compound & space group & system & method & largest shift of a host atom [Å] \\
\hline
Pd$_4$Mo & I4/m & neutral H interstitial, 30-atom cell & r2SCAN meta-GGA & 0.056 \\
Ti$_2$Hf$_2$S$_5$Se$_3$ & Pm & neutral Cu interstitial, 24-atom cell & r2SCAN+D3(BJ) & 0.195 \\